Q: What does HSE give for a boron–carbon defect pair (B(N)–C(N)) in hexagonal boron nitride (remark: B_N–C_N(-3) may not be converged)?
A: The (−3/−2) level relative to the valence band maximum is 5.27 eV and the (−3/−2) level's depth below the conduction band minimum is 0.28 eV.

Task: estimate the r2SCAN+rVV10 with HSE06 band edges result for interstitial arsenic (As(i)) in luzonite-type GaIn3As4 (space group P-43m, cubic).
Answer: (0/+1) level relative to the valence band maximum 0.58 eV and (0/+1) level's depth below the conduction band minimum 0.00 eV

Q: What does DD-RSH-CAM give for silicon replacing boron (Si(B)) in strontium metaborate (space group Pbcn, orthorhombic)?
A: The (−1/+1) level relative to the valence band maximum is 6.51 eV and the (−1/+1) level's depth below the conduction band minimum is 2.87 eV.

Q: What does HSE give for oxygen replacing nitrogen (O(N)) in Sr3CoC3N3 (space group P6_3/m, hexagonal)?
A: The (0/+1) level relative to the valence band maximum is 1.19 eV, the (0/+1) level's depth below the conduction band minimum is 0.49 eV, the (−1/0) level relative to the valence band maximum is 1.29 eV and the (−1/0) level's depth below the conduction band minimum is 0.40 eV.

Task: estimate the r2SCAN with HSE06 band edges result for hafnium replacing silicon (Hf(Si)) in α-quartz silicon dioxide.
Answer: (−2/0) level relative to the valence band maximum 7.22 eV and (−2/0) level's depth below the conduction band minimum 0.55 eV

Task: estimate the r2SCAN+rVV10 with HSE06 band edges result for nitrogen replacing selenium (N(Se)) in molybdenum sulfoselenide (space group P-3m1, trigonal).
Answer: (−1/0) level relative to the valence band maximum 0.17 eV and (−1/0) level's depth below the conduction band minimum 1.12 eV

Task: estimate the DD-RSH-CAM result for silicon replacing aluminum (Si(Al)) in T2-Al2MgC2 (space group P-3m1, trigonal).
Answer: (0/+1) level relative to the valence band maximum 2.62 eV and (0/+1) level's depth below the conduction band minimum 0.01 eV

Q: What does r2SCAN+rVV10 with HSE06 band edges give for magnesium replacing aluminum (Mg(Al)) in Al2Ag2TeSe3 (space group C2, monoclinic)?
A: The (−1/0) level relative to the valence band maximum is 0.14 eV and the (−1/0) level's depth below the conduction band minimum is 2.05 eV.

Task: estimate the HSE result for Hg on Ba's site in BaHgSe2 (space group Pmc21) (site 2a at 0 0.39 0.32) (remark: further charges may be stable).
Answer: (0/+2) level relative to the valence band maximum 0.12 eV, (0/+2) level's depth below the conduction band minimum 1.45 eV, (−2/0) level relative to the valence band maximum 1.45 eV and (−2/0) level's depth below the conduction band minimum 0.11 eV

Task: estimate the r2SCAN with HSE06 band edges result for phosphorus replacing silicon (P(Si)) in rhombohedral C3S (space group R3m, rhombohedral) (3a (0, 0, 0.22)) (remark: further charges may be stable; The perfect crystal gains by a distortion that a defect or a carrier set off in another calculation, so it is probably unstable at 0 K, and these numbers are for the undistorted form).
Answer: (−1/+1) level relative to the valence band maximum 4.71 eV and (−1/+1) level's depth below the conduction band minimum 0.11 eV

Q: What does HSE give for carbon replacing oxygen (C(O)) in α-PbO2-type stannic oxide (space group Pbcn, orthorhombic) (remark: further charges may be stable)?
A: The (+2/+4) level relative to the valence band maximum is 2.08 eV, the (+2/+4) level's depth below the conduction band minimum is 1.05 eV, the (+1/+2) level relative to the valence band maximum is 2.24 eV, the (+1/+2) level's depth below the conduction band minimum is 0.89 eV, the (0/+1) level relative to the valence band maximum is 2.70 eV and the (0/+1) level's depth below the conduction band minimum is 0.43 eV.

Task: estimate the r2SCAN with HSE06 band edges result for nitrogen replacing sulfur (N(S)) in GaAuS2 (space group Cc, monoclinic) (4a (0.26, 0.17, 0.77)) (remark: further charges may be stable).
Answer: (−1/0) level relative to the valence band maximum 0.42 eV and (−1/0) level's depth below the conduction band minimum 1.72 eV

Q: What does PBE0 give for an aluminum–aluminum defect pair (Al(Si)–Al(Si)) in zircon-type ZrSiO4?
A: The (−2/0) level relative to the valence band maximum is 1.54 eV.

Task: estimate the DD-RSH-CAM result for sulfur replacing fluorine (S(F)) in ZrPO4F (space group C2/c, monoclinic) (remark: further charges may be stable).
Answer: (+2/+3) level relative to the valence band maximum 3.08 eV, (+2/+3) level's depth below the conduction band minimum 5.60 eV, (+1/+2) level relative to the valence band maximum 3.08 eV, (+1/+2) level's depth below the conduction band minimum 5.60 eV, (0/+1) level relative to the valence band maximum 3.33 eV and (0/+1) level's depth below the conduction band minimum 5.35 eV

Task: estimate the HSE result for a fluorine–sulfur defect pair (F(O)–S(O)) in beta-gallia.
Answer: (+1/+3) level relative to the valence band maximum 1.25 eV and (+1/+3) level's depth below the conduction band minimum 2.94 eV

Task: estimate the DD-RSH-CAM result for interstitial H in Y3ScO6 (space group Cmc21).
Answer: (−1/+1) level relative to the valence band maximum 4.35 eV and (−1/+1) level's depth below the conduction band minimum 2.43 eV